Computed values

4H-SiC, Al interstitial, 4H polytype, charge +1, no free-carrier scattering, 1e20 defects/cm³ | r2SCAN + T-matrix and Boltzmann transport (remark: this method missed its lab check on dopants that give free carriers; the defect's scattering is probably a little low) | 300 K lattice thermal conductivity k_⊥c: 212 W/(m K) | lattice thermal conductivity along the c axis at 300 K: 195 W/(m K)